DFT results

We ran rev-vdW-DF2 on Hf₃W (Immm, no. 71) (remark: doubtful: it includes the strain energy of another functional's geometry) and found that its formation energy is 0.1 eV per atom.
When KPH (P1, no. 1) is calculated with DFT-HSE06, the formation energy is -0.4 eV per atom.
When NaSeO4 (P-1) is calculated with DFT-PBEsol, the formation energy is -1.0 eV per atom.
When weberite-type Gd₃NbO₇ (C222₁, no. 20) is calculated with DFT-r2SCAN (remark: doubtful: it includes the strain energy of another functional's geometry), the formation energy is -3.6 eV per atom.
When Hf₂Ti₂C₃ (C2/m, no. 12) is calculated with DFT-r2SCAN, the formation energy is -1.0 eV per atom.
When IrPdSi (P4/nmm, no. 129) is calculated with DFT (LDA), the formation energy is -0.4 eV per atom.
When Sn4Cd4Te3Se5 (Cmm2) is calculated with r²SCAN+rVV10, the formation energy is -0.4 eV per atom.
We ran PET-OMat-S (machine-learned potential) on ZrNiGe2 (P4/nmm) and found that its formation energy is -0.6 eV per atom.
We ran DFT-r2SCAN on Ga₂AlP₃ (C222, no. 21) and found that its formation energy is -0.6 eV per atom.
We ran PET-OMat-S (machine-learned potential) on Ba2SrRhSe6 (Fm-3m) and found that its formation energy is -1.0 eV per atom.
When Al4N3As (Cm) is calculated with WC (remark: doubtful: it includes the strain energy of another functional's geometry), the formation energy is -0.9 eV per atom.
We ran DFT-PBEsol on beta-HgS (F-43m) and found that its formation energy is -0.2 eV per atom. In the lab, it shows a formation enthalpy of -53.6 kJ/mol, or -0.278 eV/atom (metacinnabar, 298.15 K).
We ran RPA@r²SCAN on ScTi₂In₃ (Cmmm, no. 65) and found that its formation energy is -0.3 eV per atom.
We ran PET-OMAD-S (machine-learned potential) on Ta₄Mo₃ (R3m, no. 160) and found that its formation energy is -0.1 eV per atom.
When ordered Cd₂SnS₀.₅Te₂.₅ (P3m1, no. 156) is calculated with MACE-MPA-0 (machine-learned potential), the formation energy is -0.3 eV per atom.
We ran revTPSS on W₃GaC₂ (P6₃/mmc, no. 194) (remark: doubtful: it includes the strain energy of another functional's geometry) and found that its formation energy is 0.1 eV per atom.
When Pb₃Zn₃S₄Te₂ (P3m1, no. 156) is calculated with PET-OMat-S (machine-learned potential), the formation energy is -0.4 eV per atom.
We ran r²SCAN+SOC on RhTi₄Al₅ (P4/mmm, no. 123) and found that its formation energy is -0.6 eV per atom.
When ordered Sr₀.₅Ca₀.₅PbTe₂ (Imma, no. 74) (Imma ordering, 46% unlike pairs) is calculated with DFT-PBEsol, the formation energy is -1.0 eV per atom.
When HfCuZn (P6̄2m, no. 189) is calculated with DFT-PBEsol, the formation energy is -0.2 eV per atom.
We ran rVV10 on ordered SnS₀.₅Se₁.₅ (C2/m, no. 12) (C2/m ordering, 46% unlike pairs) and found that its formation energy is -0.2 eV per atom.
We ran r²SCAN+D3(BJ) on Ba2Ag2ZnO2Se2 (I4/mmm) and found that its formation energy is -1.6 eV per atom.
When W₂VMoS₈ (Imm2, no. 44) is calculated with rev-vdW-DF2, the formation energy is -1.0 eV per atom.
When AlSH (P6̄m2, no. 187) is calculated with WC, the formation energy is -0.2 eV per atom.
We ran r²SCAN-L on FePt₆Ni (P4/mmm, no. 123) (remark: doubtful: it includes the strain energy of another functional's geometry) and found that its formation energy is -0.1 eV per atom.
When C₂₂H₂₅Br₂NO₂S₂Ge (P1̄, no. 2) is calculated with rVV10, the formation energy is -0.2 eV per atom.
We ran BLYP on Co₃Sn₂S₂ (R3̄m, no. 166) and found that its formation energy is -0.2 eV per atom.
When CaSc₂TiP₄ (P2/m, no. 10) is calculated with DFT-PBEsol, the formation energy is -1.3 eV per atom.
We ran rev-vdW-DF2 on germanium selenide (GeSe) (P6₃mc, no. 186) and found that its formation energy is -0.1 eV per atom. In the lab, GeSe (Pnma) shows a formation enthalpy of -50.3 kJ/mol (298.15 K).
We ran DFT-r2SCAN on zinc selenide (ZnSe) (P6₃mc, no. 186) (initial structure: P63mc, variant 1) and found that its formation energy is -0.8 eV per atom. In the lab, ZnSe (F-43m) shows a formation enthalpy of -0.8447 eV/atom (298 K).
When LaRuPbSi (P2₁/m, no. 11) is calculated with DFT-PBEsol, the formation energy is -0.7 eV per atom.
We ran LAK on sillimanite (Al₂SiO₅) (Pnma, no. 62) (remark: doubtful: it includes the strain energy of another functional's geometry) and found that its formation energy is -3.3 eV per atom. In experiments on it, the formation enthalpy is -2587.8 kJ/mol (sillimanite, 298 K).